Simulation summary

formula; symmetry; theory; hydrogenic acceptor ionization energy EA [meV]; aB* of a hydrogen-like acceptor [Å]; hydrogenic donor binding energy [meV]; donor Bohr radius [Å]; total (electronic + ionic) dielectric constant ε0 for screening of a point charge
hexagonal samarium sesquioxide; #164; r2SCAN meta-GGA; 84.53; 4.4; 42.29; 8.5; 19.7
Sr2CdP2; #36; r2SCAN+rVV10; 38.7; 12.0; 13.0; 37.1; 14.9
calcium thioaluminate; #74; r2SCAN meta-GGA; 140.6; 3.8; 23.2; 23.6; 13.1
Bi3InSe6; #160; r2SCAN+rVV10; 4.9; 34.6; 1.8; 99.9; 42.3
LiSrAgSiS4; #82; r2SCAN meta-GGA; 128.8; 5.8; 84.5; 8.7; 10.1
SrSi7P10; #1; r2SCAN meta-GGA; 104.0; 4.1; 26.2; 16.2; 16.5
Ba3In2P4; C2/c; r2SCAN+rVV10; 29.8; 13.1; 38.7; 9.9; 18.1